Computed values

| Compound | Symmetry | Method | Optical permittivity ε_opt | Refractive index n | Δn | Reflectivity below the band gap | Electronic part of the polarisability (αel) [Å³ per formula unit] |
|---|---|---|---|---|---|---|---|
| strontium calcium nitride SrCaN4 | C2 | HSE06 | 7.53 | 2.74 | 0.668 | 0.217 | 13.9 |